First-principles data

When HfCl4 adsorbed on bare NiSi(010) slab cut from the Pnma cell with b as its shortest edge (1.13 nm² periodic slab model) is calculated with r²SCAN+rVV10 (remark: includes a rearrangement of the surface; the slab has a lower form), the closest approach of the molecule's Cl to any surface Si atom is 2.19 Å, the closest approach of the molecule's Hf to any surface Si atom is 2.78 Å, the closest approach of the molecule's Cl to any surface Ni atom is 2.28 Å, the largest relative Hf–Cl bond length change (elongation) in the adsorbed molecule is 15 % and the q_Bader of the adsorbed molecule is -0.44 e.
When SiCl4 adsorbed on bare Si(100), with buckled dimers (p(2×2)) (1.18 nm² cell) is calculated with r²SCAN+rVV10, the closest approach of the molecule's Cl to any surface Si atom is 3.26 Å.